Simulation summary

Crystal  Case  Functional  Remark  Mean energy of the third-lowest majority-spin Ce f level in the conduction band (above the valence band edge) [eV]  Bottom of the third-lowest majority-spin Ce f level in the conduction band (above the valence band edge) [eV]  Top of the third-lowest majority-spin Ce f level in the conduction band (above the valence band edge) [eV]  Filling of the third-lowest majority-spin Ce f level in the conduction band [%]  Share on Ce of the third-lowest majority-spin Ce f level in the conduction band [%]
Ce_Mg-doped MgZnO2 (Pmc21) at 6.25% site fraction, 1.3×10²¹ Ce/cm³  ordered alloy, periodic array of neutral dopants, at the undoped r2SCAN lattice, no spin-orbit coupling  TASK on r²SCAN geometries  not checked against measurements  5.14  4.97  5.30  0.0  91